The reaction C4H4N* + H2 → pyrrole + H* at a full inhibitor layer of pyrrole (bound by pyrrole → C4H4N* + ½ H2; 3.9 per nm²) on bare (100) face of TiN (1.78 nm² supercell) was studied in r2SCAN+rVV10, where its QTAIM charge of the reacting N atom at the transition state equals -1.24 e and its QTAIM charge of the reacting C atom at the transition state equals 0.26 e. The reaction O-[C6H15Si]* + Ru(EtCp)2 → O-Ru(EtCp)* + [C6H15Si]EtCp (Ru(EtCp)2 = bis(ethylcyclopentadienyl)ruthenium) at a full inhibitor layer of (tert-butyl)(dimethylamino)dimethylsilane (bound by SiMe2(tBu)(NMe2) + H* → SiC6H15* + C2H7N; 2.1 per nm²) on a-SiO₂ with an OH site density of 4.1 sites/nm² (10 Pa gas pressure, 1.45 nm² cell) was studied in transition-state theory on HSE06-D3(BJ)//r2SCAN+rVV10 (remark: not checked against measurements; from a constrained structure, not a true saddle; one patch of a glass that a learned potential made; the slab has a lower form; with estimated vibrations), where its log10 of the first-order rate constant for reaction of the adsorbed species, in s⁻¹, at 250 °C equals -51.4. Within ωB97M-V//r2SCAN+rVV10, the reaction O-H* + HfCl4 → O-HfCl3* + HCl at a full inhibitor layer of phenylphosphonic acid (bound by PhPO3H2 + OH* → PC6H5O3* + H* + H2O; 3.3 per nm²), less one molecule per cell, on a-HfO₂ with an OH site density of 6.7 sites/nm² (1.19 nm² supercell) (remark: not checked against measurements; from a constrained structure, not a true saddle; one patch of a glass that a learned potential made; the true top may be higher) is found to have a transition-state level, with the zero of energy at the separated reactants of -0.42 eV, an activation barrier from the adsorbed state of 1.38 eV and an inhibitor-induced shift in transition-state energy (inhibited minus uninhibited surface, each at its best site) of 1.18 eV.